First-principles data

* Al₃InAs₄ (space group P4̄3m), palladium dopant on an indium site, ordered phase of the alloy: HSE06 highest stable charge 1 e
* MgZn7Se8 (space group F-43m), Y on Zn's site, an ordered alloy, on the 4b site with 4 Se neighbours at a mean 2.47 Å: DD-RSH-CAM (remark: this method missed its lab check) highest stable charge 1 e, lowest stable charge 0.00 e
* ZrO2 (space group P42/nmc), Ir on Zr's site: r2SCAN with HSE06 band edges (remark: a further charge may be stable) highest stable charge 5 e
* Al₃InP₄ (space group P4̄3m), sodium dopant on an indium site, ordered phase of the alloy: DD-RSH-CAM highest stable charge 1 e, lowest stable charge -2 e
* zinc blende gallium(III) phosphide (space group F4̄3m), beryllium dopant on a gallium site: r2SCAN with HSE06 band edges (remark: this method missed its lab check) highest stable charge 0.00 e, lowest stable charge -1 e
* HZO (space group P1̄), cobalt dopant on a zirconium site, ordered phase of the alloy: HSE06 (remark: this method missed its lab check) highest stable charge 1 e, lowest stable charge -2 e
* zinc blende boron nitride, bismuth dopant on a boron site: HSE06 highest stable charge 2 e, lowest stable charge 0.00 e
* Al₇ScN₈ (space group Cm), boron dopant on a nitrogen site, ordered-alloy cell, site 2a, Al coordination number 4, mean interatomic distance to these Al atoms 1.94 Å: HSE06 (remark: a further charge may be stable) highest stable charge 6 e
* Zn₄SeS₃ (space group P4̄3m), molybdenum dopant on a zinc site, ordered phase of the alloy: DD-RSH-CAM highest stable charge 2 e, lowest stable charge -1 e
* AlInP₂ (space group P4̄m2), antimony dopant on a phosphorus site: r2SCAN with HSE06 band edges highest stable charge 1 e, lowest stable charge 0.00 e
* Ga7AlAs8 (space group F-43m), H on As's site, an ordered alloy, on the 16e site with 4 Ga neighbours at a mean 2.46 Å: DD-RSH-CAM highest stable charge 2 e, lowest stable charge -2 e
* Zn₃MgSe₄ (space group P4̄3m), lanthanum dopant on a magnesium site, ordered phase of the alloy: DD-RSH-CAM (remark: this method missed its lab check) highest stable charge 1 e, lowest stable charge 0.00 e
* Al4Sb3As (space group P-43m), Te on Sb's site, an ordered alloy: HSE06 (remark: this method missed its lab check) highest stable charge 1 e, lowest stable charge 0.00 e
* B-niobium(V) oxide (space group C2/c), silver dopant on a niobium site: r2SCAN with HSE06 band edges (remark: a further charge may be stable) highest stable charge 6 e, lowest stable charge -4 e
* Y₃Al₅O₁₂ garnet, chromium interstitial defect: r2SCAN with HSE06 band edges (remark: a lower state may be missing; a further charge may be stable; a charge may not be stable; the carriers may be the host's own) highest stable charge 5 e
* zirconium orthosilicate (space group I4₁/amd), boron dopant on an oxygen site: HSE06 (remark: a further charge may be stable) highest stable charge 5 e
* Al₃GaP₄ (space group P4̄3m), germanium dopant on a gallium site, ordered phase of the alloy: HSE06 (remark: a further charge may be stable; this method missed its lab check) highest stable charge 1 e, lowest stable charge 0.00 e
* C-type scandia, molybdenum interstitial defect: r2SCAN with HSE06 band edges (remark: a lower state may be missing; a further charge may be stable) highest stable charge 6 e, lowest stable charge 0.00 e
* Al₇GaN₈ (space group Cm), rhenium dopant on an aluminum site, alloy with ordered site occupancy, 4b crystallographic site with 4 adjacent nitrogen atoms, 1.89 Å away on average: r2SCAN with HSE06 band edges (remark: a charge may not be stable) highest stable charge 4 e
* rhombohedral BTO (space group R3m), platinum dopant on a titanium site: DD-RSH-CAM (remark: the carriers may be the host's own; a charge may not be stable; a further charge may be stable) highest stable charge 4 e
* rhombohedral yttrium oxyfluoride, niobium dopant on an yttrium site: r2SCAN with HSE06 band edges (remark: a further charge may be stable) highest stable charge 2 e
* magnesium aluminum oxide spinel, tungsten dopant on an aluminum site: HSE06 highest stable charge 3 e, lowest stable charge -1 e
* MgZnSe2 (space group P-4m2), Ba on Zn's site, an ordered alloy: r2SCAN+rVV10 with HSE06 band edges (remark: a further charge may be stable) highest stable charge 1 e, lowest stable charge 0.00 e
* arsenic selenide (space group C2/m), tantalum interstitial defect: r2SCAN+rVV10 with HSE06 band edges (remark: a lower state may be missing; the guest may have taken a host atom's site; a charge may not be stable; a further charge may be stable; this method missed its lab check) highest stable charge 5 e
* hafnium orthosilicate (space group I4₁/amd), nitrogen dopant on an oxygen site: DD-RSH-CAM (remark: a further charge may be stable; the carriers may be the host's own; a charge may not be stable; this method missed its lab check) highest stable charge 5 e
* Aurivillius-phase SrBi2Ta2O9 (space group Cmc21), C on O's site, on the 8b site with 1 Ta neighbours at a mean 1.89 Å: DD-RSH-CAM (remark: a lower state may be missing) highest stable charge 6 e, lowest stable charge -2 e
* silicon carbodiimide nitride (space group Aea2), platinum interstitial defect: r2SCAN with HSE06 band edges (remark: a lower state may be missing; a further charge may be stable) highest stable charge 2 e
* zinc-blende ZnS (space group F-43m), C on Zn's site: DD-RSH-CAM (remark: a further charge may be stable) highest stable charge 2 e
* wurtzite InN (space group P63mc), Ir on In's site: DD-RSH-CAM (remark: this method missed its lab check) highest stable charge 2 e, lowest stable charge 0.00 e
* zinc blende cadmium telluride (space group F4̄3m), lithium interstitial defect: r2SCAN+rVV10 with HSE06 band edges (remark: a lower state may be missing) highest stable charge 1 e, lowest stable charge 0.00 e
* Mg3CdTe4 (space group P-43m), H on Te's site, an ordered alloy: DD-RSH-CAM (remark: this method missed its lab check) highest stable charge 1 e, lowest stable charge -1 e
* trigonal Te (space group P3121), interstitial As: DD-RSH-CAM (remark: a lower state may be missing; a charge may not be stable; a further charge may be stable; this method missed its lab check) highest stable charge 3 e